First-principles data

DD-r2SCAN predicts that N incorporated on the O sublattice (N_O) in ferroelectric orthorhombic HfO2 (3-coordinate O site, mean O–Hf bond length 2.10 Å, spin-only moments 1 μB (charge +4) and 0 μB (charge +3)) (remark: it has rearranged away from the named sites; one charge is never the lowest (negative U); such values missed their lab check) has a Franck–Condon energy E_FC in final charge state +4, from the ground-state geometry of initial charge state +3 of 1.41 eV, an electron–phonon coupling strength (Huang–Rhys factor) in charge state +4, from the geometry of charge state +3 of 36, an effective mode energy in charge state +4, one-dimensional +4/+3 configuration coordinate of 34 meV, a Franck–Condon energy E_FC in final charge state +3, from the ground-state geometry of initial charge state +4 of 1.48 eV, an electron–phonon coupling strength (Huang–Rhys factor) in charge state +3, from the geometry of charge state +4 of 39 and an effective mode energy in charge state +3, one-dimensional +4/+3 configuration coordinate of 33 meV.